Simulation summary

Q: What does r2SCAN+D4 give for TiTeSe (C2/m)?
A: The magnetic moment is 0.00 μ_B/atom.

Q: What does r2SCAN+rVV10 give for BiSbTe<sub>3</sub> (R3m, rhombohedral)?
A: The magnetic moment is 0.00 μ_B/atom.

Q: What does DFT (r2SCAN) give for Cs<sub>5</sub>Mo<sub>4</sub>O<sub>13</sub>(OH)<sub>3</sub> (R3, rhombohedral)?
A: The magnetic moment is 0.00 μ_B/atom.

Task: estimate the DFT (r2SCAN) result for Ba6Lu2W3O18 (R-3m).
Answer: magnetic moment 0.00 μ_B/atom